Computed values

| compound | symmetry | system | method | remark | result |
|---|---|---|---|---|---|
| cubic HfO2 | Fm-3m | - | r2SCAN | - | directionally averaged hole effective mass (harmonic mean) 0.716 m0 |
| SrCsCl3 | Cm, No. 8 | +1.5% uniaxial strain along [100] | optB88-vdW | doubtful | directionally averaged hole effective mass (harmonic mean) 2.135 m0; E_strain 0.590 meV per atom; uniaxial tensile stress (negative in compression) 0.356 GPa |
| AgAlO2 | P63/mmc | +0.5% biaxial strain in the (0001) plane | PBE+D3(BJ) | doubtful | directionally averaged hole effective mass (harmonic mean) 2.401 m0 |
| SnGe3Si2N8 | Pm, No. 6 | -1.6% uniaxial strain along [010] | PBEsol | doubtful | directionally averaged hole effective mass (harmonic mean) 2.401 m0 |